YNb2B6, (10-10) film, about 14 Å thick ({11-20} on the underlying hexagonal axes), with V for the outermost Nb by HISS -> computed band-gap energy 0.0 eV
Y2Pt3CuGe4 (P-4m2, tetragonal), neutral Ge vacancy (site 1 of 3), 30-atom supercell by DFT (r2SCAN) -> average outward relaxation of the first-neighbor shell around the defect -0.056 Å, greatest distance moved by any host atom 0.101 Å